Formula	Symmetry	System	Theory	Result
Ba2PtHfO6	Fm-3m	-	DFT (r2SCAN)	density 9.01 g/cm³; cohesive energy 6.01 eV/atom
PmTaBr8	P-1	-	r2SCAN+rVV10	volume 32.3 Å³ per atom
LaRhB	Cmmm	-	DFT (r2SCAN)	density 7.87 g/cm³; energy above competing phases 43 meV/atom; cohesive energy 5.89 eV/atom; states at Fermi level 0.24 per eV per atom
AuSb4P5	P1	-	r2SCAN+rVV10	density 5.66 g/cm³; energy above competing phases 63 meV/atom; cohesive energy 3.25 eV/atom; states at Fermi level 0.06 per eV per atom
PdGa2O5	P-1	-	DFT (r2SCAN)	formation energy -1.44 eV per atom
TiMn2C	P4/nmm	double counting: fixed, bands: r2scan, kelvin: 600	r2SCAN+DMFT at 600 K with a fixed double counting, paramagnetic	paramagnet's gap by DMFT 0.0 eV; paramagnet's largest lasting local moment along one axis by DMFT 2.02 μB; largest instantaneous local moment along one axis by DMFT 2.76 μB
Sr7LaTi2V6O24	P4mm	-	DFT (r2SCAN)	density 5.52 g/cm³; energy above competing phases 4 meV/atom; cohesive energy 6.23 eV/atom; states at Fermi level 0.21 per eV per atom
Sc2Be3C3	P6_3/mmc	-	r2SCAN+rVV10	density 3.33 g/cm³; energy above competing phases -41 meV/atom; cohesive energy 5.92 eV/atom